DFT results

compound & space group & system & functional & remark & result \\
\hline
Ca$_{2}$FeCo$_{3}$Si$_{2}$P$_{2}$ & C2, No. 5 & -1.2% (001) biaxial strain & optB88-vdW & - & density of states within about 0.2 eV of the Fermi level 0.493 states/eV per atom; energy relative to the unstrained cell 3.316 meV/atom; mean in-plane stress, positive in tension -3.073 GPa \\
TiNiGe & P4/nmm, No. 129 & - & r2SCAN meta-GGA & - & resistivity times mean free path, ρλ (along c) 26.89 10⁻¹⁶ Ω m² \\
Al$_{2}$Se$_{5}$ & I4/m, No. 87 & -0.5% (001) biaxial strain & HSE06 hybrid DFT & - & calculated band gap 2.39 eV \\
AlSc$_{2}$In & Pmmm, No. 47 & lattice fixed to that of MgSc$_{2}$In & HSE12s & without LO-TO splitting & top optical phonon 233 cm-1 \\
Sn$_{3}$Pt$_{2}$S$_{8}$Se$_{2}$ & P3m1, No. 156 & - & optPBE-vdW & - & volume 23.1 Å³/atom \\
Sr$_{6}$ZrO$_{8}$ & Fm$\bar{3}$m, No. 225 & uniaxial strain ε = +3% along [111] & r2SCAN meta-GGA & - & lowest optical phonon at the zone centre (negative if imaginary) 62.46 cm⁻¹; mean electronic relative permittivity 3.382; long-wavelength refractive index (mean over directions) 1.839; birefringence (extraordinary less ordinary index) 0.014 \\
MgZrCo & Cmcm, No. 63 & at p = 3 GPa & EAM (force field) & doubtful: it relaxed to a cell whose proportions differ from the given one's by over 8% & volume 17.4 Å³/atom \\
HfZr$_{2}$NbN$_{4}$ & P3m1, No. 156 & - & PET-OMat-S (machine-learned potential) & - & shear modulus (Hill average) 140.1 GPa; Young's modulus (Hill average) 354.6 GPa; elastic constant C11 464.8 GPa; elastic constant C12 146.3 GPa; elastic constant C13 141.2 GPa; elastic constant C33 483.5 GPa \\